First-principles data

According to DFT (LDA), a (100)-oriented CaPdGa2Ge surface (space group I4mm) (8.2 Å film) (remark: doubtful: it includes the strain energy of another functional's geometry) has an E_surf of 1.14 J/m2.
According to DFT-HSE06, a neutral Hf-on-Y antisite in Y2HfP3 (space group I4/mmm) (30-atom cell, from the pure elements) (remark: doubtful: it includes the strain energy of another functional's geometry) has a ΔEf of 1.06 eV.
At the r²SCAN+rVV10 level, a (11-20)-oriented MgPbSe2 surface (space group R3m) (6.0 Å film) shows a conduction band minimum below the vacuum level of 3.35 eV.
At the DFT-HSE06 level, a (11-20)-oriented K2CuCoH6 surface (space group P-3m1) (11.1 Å film) shows a film thickness (nucleus to nucleus) of 10.24 Å and a closest atom–atom distance of 1.555 Å.
According to r²SCAN+SOC, a (110)-oriented La3Pd2Au3 surface (space group Cmcm) (7.7 Å film) has a DOS within ~0.2 eV of EF of 0.614 states/eV per atom.
According to SevenNet-l3i5 (machine-learned potential), NiZnAs (space group P4/nmm) (remark: without LO-TO splitting) has an ω_max(Γ) of 258 cm⁻¹.
At the PET-OMAD-S (machine-learned potential) level, a neutral In-site vacancy (VIn) (site 8 of 8) in In8P3Sb5 (space group R3m) (48-atom cell, from the pure elements) shows a ΔEf of 2.27 eV.
At the AM05 level, a (001) surface slab of Y2Pt6Al (about 12 Å thick (on the ordered crystal's own axes), with Au for the outermost Pt) shows a workfunction of 4.23 eV.
At the DFT (LDA) level, Mg2AgGaSe4 (space group I-42m) shows a theoretical energy band gap of 1.14 eV.
At the DFT-PBEsol level, Hf3Co2NiSi3 (space group P3m1) shows an E_f of -0.49 eV atom⁻¹.
According to DFT-HSE06, GaAl2C (space group P63/mmc) (remark: doubtful: it includes the strain energy of another functional's geometry) has an E_f of -0.07 eV atom⁻¹.
According to rev-vdW-DF2, a sheet of HfSnPtSe6 has a VBM depth below vacuum of 5.94 eV.
At the DFT (LDA) level, a neutral Te-on-Ca antisite in Ca3LaY3Te8 (space group R-3m) (30-atom cell) (remark: doubtful: the cell, or its vacuum, may be too small for this result) shows a DOS within ~0.4 eV of EF of 0.258 states/eV per atom.
According to DFT-PBEsol, a (100) surface slab of Rh4Ni5 (about 8 Å thick ({110} on the underlying cubic axes), with Fe for the outermost Ni) has a workfunction of 4.39 eV.
At the r²SCAN+D3(BJ) level, Ge substituting for Al in Sr2AlNbO6 (space group Fm-3m) (1 in 4) (remark: doubtful: it includes the strain energy of another functional's geometry) shows a substitution energy E_sub of 5.66 eV.
According to DFT-HSE06, a (100)-oriented TiGeO4 surface (space group C2/m) (9.3 Å film) has a theoretical minimum vertical band gap of 3.963 eV.